First-principles data

interstitial H in amorphous In-Ga-Zn oxide (In:Ga:Zn = 5:1:6), 162-atom sample no. 7, Fermi level at the conduction band minimum, against ½H2
functional: HISS
remark: a learned potential made the glass; not checked against measurements; includes a lasting rearrangement of the glass
formation energy at the energetically preferred site for a hydroxyl beside a pair of trapped electrons, net charge -1: -0.71 eV

bare rutile SnO2(110), ordered monolayer of the sulfonic acid C4H10O3S (R-SO3H → RSO3* + H*, R = butyl, H* on a surface anion), 3.11 molecules per nm², 2 per cell
functional: rev-vdW-DF2
remark: this kind of calculation missed its lab check; sensitive to the slab's thickness; such tilts were far too large
mean θ_tilt (tail axis to surface normal): 63 degrees

MgZnSe2 (P-4m2), Cu on Zn's site, an ordered alloy
functional: r²SCAN+rVV10
nearest-neighbour distance d_NN of Cu (neighbour: Se), charge +1: 2.41 angstrom
Δr(Cu) from the lattice site, q = +1: 0.02 angstrom

MgZn3Se4 (P-43m), Au on Zn's site, an ordered alloy
functional: DD-RSH-CAM
remark: a lower state may be missing; this method missed its lab check on levels
photoluminescence linewidth at 300 K for recombination of a conduction-band electron with the defect in charge state 0: 0.29 eV

amorphous SiO2 surface carrying 4.1 × 10¹⁴ OH/cm², band of the O-H stretch of hydrogen-bonded OH bonded to Si (the lower in wavenumber of 2 such; 2 modes per cell) at the reacting site after the step O-H* + Si(nPr)(OMe)3 → O-Si(OMe)3* + C3H8, cell covering 1.5 square nanometres
functional: r²SCAN+rVV10
remark: such values missed their lab check in r2SCAN+rVV10; one small patch, and a learned potential made the glass; the product may have lower forms
harmonic wavenumber of the lowest mode in the band: 3368 cm⁻¹
ω_harm (highest mode of the band): 3399 cm⁻¹

SiBr3CH3* → SiBr2CH3* + Br* on the Si-terminated Mo5Si3(110) surface
functional: rev-vdW-DF2
remark: this method missed its lab check; DFT didn't follow the whole path
TS energy vs. gas-phase reactant: -0.12 eV

hydroxylated (-111) surface of monoclinic HfO2, bearing 2.3 terminal and 2.3 bridging OH groups per square nanometre, reaction O-H* + Mn(EtCp)2 → O-Mn(EtCp)* + EtCpH (first ligand exchange), cell cross-section 1.31 nm² parallel to the surface
functional: HSE06-D3(BJ)//r²SCAN+rVV10
remark: r2SCAN+rVV10 missed its lab check on barriers; a lower path may exist; crowded by its periodic images
activation energy from the adsorbed state: 0.62 eV
backward barrier from the adsorbed products: 0.55 eV

clean (10-10) facet of AlN, ordered monolayer of the phosphonic acid C6H2F5O3P (R-PO(OH)2 → RPO3H* + H*, R = pentafluorophenyl, H* on a surface anion), surface density 2.59 molecules per nm², 2 in each cell
functional: r²SCAN+rVV10 on rev-vdW-DF2 geometries
remark: this kind of calculation missed its lab check; such changes were mostly too negative; protons moved, so the layer isn't quite the equation's product
coating-induced vacuum level shift without band bending: 2.25 eV